Ta<sub>2</sub>WTiC<sub>4</sub> (100) surface (I-4m2), d<sub>slab</sub> = 8.8 Å
functional: HSE
remark: doubtful
density of states within about 0.2 eV of the Fermi level: 0.303 states/eV per atom

KScO2 (P63/mmc), (11-20) surface, 6.4 Å film
functional: HSE
surface energy: 0.91 J/m²

CaOCl (C2/m)
functional: v2-sregTM
remark: doubtful
hole mass (harmonic mean over directions): 2.771 m_e

TiSiGe (010) surface (Fdd2), d<sub>slab</sub> = 4.3 Å
functional: GGA-PBEsol
surface energy: 1.77 J/m²

In<sub>5</sub>NP<sub>3</sub>As (Cm)
functional: r²SCAN+D3(BJ)
volume: 23.5 Å³ per atom

L12 Ni3Ge (Pm-3m), (311) surface, 5.3 Å film
functional: HSE
density of states within about 0.2 eV of the Fermi level: 0.382 states/eV per atom

RhNbO<sub>4</sub> (010) surface (P2/c), d<sub>slab</sub> = 17.1 Å
functional: GGA-PBEsol
electron affinity: 5.80 eV

Zr3S2Se4, Bi substituting for Se (site 1 of 2) in a sheet, 1 in 12
functional: r²SCAN+D3(BJ)-ATM
substitution energy: 2.99 eV

GaBi<sub>2</sub> (I4/mmm)
functional: DFT-LDA
remark: doubtful: it includes the strain energy of another functional's geometry
formation energy: 0.16 eV per atom

AgSnBi (F-43m)
functional: vdW-DF3-opt2
density of states within about 0.4 eV of the Fermi level: 0.398 states/eV per atom

Lu2Au2Sn (P42/mnm)
functional: HSE
calculated band gap: 0.00 eV

SrMn2Sb2 (P-3m1), Ge substituting for Sb, 1 in 12
functional: PBEsol+DMFT
largest lasting moment of a d shell in the paramagnet: 4.729 μB
largest instantaneous moment of a d shell: 4.759 μB

Mg3S2Se (Immm), (100) surface, 3.7 Å film
functional: GGA-PBEsol
ionization energy: 5.44 eV

V2IrCoGe2 (Pm), Ru substituting for Ir (site 3 of 4), 1 in 8
functional: HSE
calculated widest gap near the Fermi level: 1.246 eV
calculated gap between filled and empty levels: 0.000 eV

NbCrCo (Amm2), neutral Nb-on-Co antisite (next to 4 Co, 2 Cr and 6 Nb), 36-atom cell, from the pure elements
functional: r²SCAN+rVV10
formation energy: 1.04 eV

Zr<sub>2</sub>O (001) surface (P4<sub>2</sub>/mnm), d<sub>slab</sub> = 9.8 Å
functional: HSE
density of states within about 0.2 eV of the Fermi level: 0.517 states/eV per atom

Ba<sub>3</sub>Mg<sub>4</sub>La (P4/mmm)
functional: PET-OMAD-S (machine-learned potential)
formation energy: -0.05 eV per atom

YZr<sub>2</sub>N<sub>3</sub> (I4/mmm), substitutional oxygen impurity at the nitrogen site (O<sub>N</sub>) (next to 1 Y and 5 Zr), site fraction 1/15
functional: DFT-LDA
density of states within about 0.4 eV of the Fermi level: 0.267 states/eV per atom

WCrB (100) surface (Pnma), d<sub>slab</sub> = 8.8 Å
functional: r²SCAN+rVV10
density of states within about 0.2 eV of the Fermi level: 0.643 states/eV per atom

HCrO2 (Cc), neutral Cr vacancy, 32-atom cell
functional: r²SCAN+rVV10
remark: doubtful: the moment doesn't fit the electron count, so bands are partly filled on this k-mesh
net spin moment of the cell: 1.435 μB
largest spin moment on one atom: 2.435 μB

Mn2ZrGe2, (100) film, about 8 Å thick (on the ordered crystal's own axes), with Fe for the outermost Mn
functional: HSE
remark: doubtful
work function: 4.42 eV

chalcopyrite CuBSe<sub>2</sub> (I-42d), substitutional iridium impurity at the copper site (Ir<sub>Cu</sub>), site fraction 1/8
functional: r²SCAN
lattice constant a: 5.355 Å
lattice constant c: 9.469 Å
mean distance from the doped site to its 4 nearest neighbours: 2.385 Å
change in volume per atom: 0.425 %

VNbO<sub>4</sub> (001) surface (C2/m), d<sub>slab</sub> = 12.5 Å
functional: PET-OMat-S (machine-learned potential)
surface energy: 0.65 J/m²

Ca<sub>3</sub>ZnAl<sub>3</sub>Ge<sub>2</sub> (10-10) surface (P-62m), d<sub>slab</sub> = 18.1 Å
functional: r²SCAN
work function: 2.86 eV